Computed values

At the PBE level, GaAlAsSb (space group R3m) (+1.6% biaxial strain in the (0001) plane, other dimensions held) shows an energy relative to the unstrained cell of 5.636 meV/atom and a mean in-plane stress, positive in tension of 2.038 GPa. According to PET-OMAD-S (machine-learned potential), zinc blende GaSb (space group F-43m) (+3% uniaxial strain along [111], other dimensions held) has an energy relative to the unstrained cell of 7.183 meV/atom and a uniaxial stress, positive in tension of 2.650 GPa. According to PET-OMAD-S (machine-learned potential), ZnSiN₂ (space group R3m) (-1.6% biaxial strain in the (0001) plane) has an energy relative to the unstrained cell of 7.029 meV/atom and a mean in-plane stress, positive in tension of -6.765 GPa. According to PBEsol, Sc₂GaAlO₆ (space group R3) (+3% biaxial strain in the (0001) plane, other dimensions held) has an energy relative to the unstrained cell of 27.74 meV/atom and a mean in-plane stress, positive in tension of 13.85 GPa. At the MACE-MPA-0 (machine-learned potential) level, β-AgBiSe₂ (+3.6% uniaxial strain along [11-20], other dimensions held) shows an energy relative to the unstrained cell of 7.621 meV/atom and a uniaxial stress, positive in tension of 2.594 GPa. According to MACE-MPA-0 (machine-learned potential), a 2D sheet of WMoTe₄ (+2.4% biaxial strain in its plane) has an energy relative to the unstrained cell of 12.91 meV/atom and a mean in-plane stress, positive in tension of 2.207 N/m. According to LDA, h-BN (space group P6₃/mmc) (-0.5% biaxial strain in the (0001) plane) has an energy relative to the unstrained cell of 1.562 meV/atom and a mean in-plane stress, positive in tension of -5.791 GPa. At the WC level, paraelectric SnPS₃ (+1.5% biaxial strain in the (001) plane, other dimensions held) (remark: doubtful: it includes the strain energy of another functional's geometry) shows an energy relative to the unstrained cell of 9.969 meV/atom. At the CHGNet 0.3.0 (machine-learned potential) level, PtCoOSe (space group R3m) (-3% uniaxial strain along [11-20]) shows an energy relative to the unstrained cell of 0.657 meV/atom and a uniaxial stress, positive in tension of -0.571 GPa. At the PET-OMat-S (machine-learned potential) level, Ag₂Cu₃NiSn₂ (space group Pm) (-4.5% uniaxial strain along [010], other dimensions held) shows an energy relative to the unstrained cell of 17.82 meV/atom and a uniaxial stress, positive in tension of -8.573 GPa. According to PBE+D3(BJ), 2H-SnS₂ (-3.6% biaxial strain in the (0001) plane) has an energy relative to the unstrained cell of 29.86 meV/atom and a mean in-plane stress, positive in tension of -6.196 GPa. According to r2SCAN, V₂H (space group I4₁/amd) (-2% biaxial strain in the (001) plane) (remark: doubtful) has an energy relative to the unstrained cell of 9.379 meV/atom.